Within transition-state theory on HSE06-D3(BJ)//r2SCAN+rVV10, the reaction Mo(CO)6 → Mo(CO)5* + CO (neutral ligand's displacement) on hydroxylated monoclinic HfO₂(1̄11) with 2.3×10¹⁴ cm⁻² terminal and 2.3×10¹⁴ cm⁻² bridging OH groups (1.31 nm² surface cell) (remark: not checked against measurements; the barrier may be largely the molecule's release from another site) is found to have a log10 of the gas-surface reaction rate in s⁻¹ per free site at a reactant gas pressure of 1 Torr and 100 °C of -3.3, a log10 of the gas-surface reaction rate in s⁻¹ per free site at a reactant gas pressure of 1 Torr and 200 °C of -2.5, a log10 of the gas-surface reaction rate in s⁻¹ per free site at a reactant gas pressure of 1 Torr and 300 °C of -2.0 and a log10 of the gas-surface reaction rate in s⁻¹ per free site at a reactant gas pressure of 1 Torr and 400 °C of -1.6. Within HSE06 on r2SCAN+rVV10 geometries, an antiparallel bilayer of HfS2 in AbC AcB stacking (under a vertical pressure of 8 GPa, sites lettered from the bottom, anions in capitals) (remark: not checked against measurements) is found to have a computed electronic band gap of 1.94 eV. Within transition-state theory on r2SCAN+rVV10, the reaction [C2H3O2]* + HfCl4 → Cl* + [C2H3O2]HfCl3 at a full inhibitor layer of acetic acid (bound by AcOH + OH* → C2H3O2* + H2O; 3.4 per nm²), less one molecule per cell, on amorphous SiO₂ surface with an OH density of 4.1 nm⁻² (at a gas pressure of 10 Pa, in a 1.45 nm² simulation cell) (remark: not checked against measurements; one patch of a glass that a learned potential made; the slab has a lower form; with estimated vibrations) is found to have a log10 of the first-order pre-exponential factor for reaction of the adsorbed species in s⁻¹ at 250 °C of 13.1 and a decadic logarithm of the rate coefficient in s⁻¹ for reaction out of the adsorbed state at 250 °C of -1.3. Within r2SCAN+rVV10, SiMe2Cl2 adsorbed on bare CoSi2(111), ending in a Si-Co-Si trilayer (molecular adsorption, coverage 0.91 nm⁻²) (remark: at best metastable, as a reacted form is lower in r2SCAN+rVV10) is found to have a q_ads (Bader, net) of -0.03 e and a work function change upon adsorption of -0.61 eV. A C_Si-Hf_Si pair in β-Si₃N₄ (charge 0, C1 but nearly Cs symmetry, local vibrational mode: the highest of 2, mainly a stretch of N-C) was studied in HSE06 at r2SCAN's lattice, where its harmonic wavenumber ν̃ equals 1353 1/cm. Within a mean-field microkinetic model on RPBE//rev-vdW-DF2 (worse than guessing on published processes), MoOF₄ + 1,3-CHD thermal ALD of Mo on an Mo(110) substrate (doses: 10 Pa for 2 s then 100 Pa for 10 s, with 5 s purges, chd: 1,3-cyclohexadiene) (remark: this model missed its lab check; saturation is unsure, as dense layers rebuild the surface; no growth of Mo; that may be false, as this functional puts deposition too far uphill) is found to have a net Mo GPC at 100 °C of 0.00 atoms/nm², a net Mo GPC at 200 °C of 0.00 atoms/nm² and a net Mo GPC at 300 °C of 0.00 atoms/nm². the gas-phase reaction between MoO₂F₂ and CH₃ yielding MoO₂F and CH₃F by abstraction was studied in r2SCAN-D4//ωB97X-D3(BJ) (remark: the same calculation in ωB97M-V missed its lab check on activation energies; the saddle lies below the separated products), where its Δ‡H at 298 K (doublet PES, referenced to separated reactants) equals 85.6 kJ/mol. Within HISS, Co_Si in zincblende SiGe (ordered compound, not a random alloy, M_tot(q = 0) = 1 μB, M_tot(q = -1) = 2 μB) (remark: may be a broken-symmetry spin state; the carrier changes its orbital on the way; from an extrapolated curve; such barriers missed their lab check, and real ones can be far lower) is found to have a classical electron trapping barrier from configuration-coordinate potential energy curves, defect charge 0 before capture of 1.39 eV. a random bcc Mo0.5Ta0.5 alloy was studied in DFT (r2SCAN), where its average Bader charge of Mo equals -0.31 e and its average Bader charge of Ta equals 0.31 e. Within r2SCAN-D4/SMD//B3LYP-D4, H₃PO₄-assisted hydrolysis of the Si–O bond in the SiO₂ cluster model Si(OH)₂F-OSiH₃ in aqueous solution (extra explicit waters: 3, etchant: 1 M, mechanism: associative) (remark: this method missed its lab check) is found to have a Gibbs free energy of the fourth transition state (Si-O bond cleavage) relative to the separated reactants at 25 °C of 45.6 kJ/mol and a ΔG(separated reactants → product complex) at 25 °C of 17.6 kJ/mol. Within PBE0-D3(BJ), the gas-phase reaction SiH3F → SiH3 + F is found to have an enthalpy of bond dissociation at 298 K of 600.8 kJ/mol and a molar reaction entropy Δ_rS_m at 298 K and 1 bar of 137 J/(mol K). Within ωB97M-V//ωB97X-D3(BJ), gas-phase elimination of an atomic fluorine anion from SF₂⁻ to leave SF (remark: not checked against measurements) is found to have an E_diss at 0 K of 1.98 eV.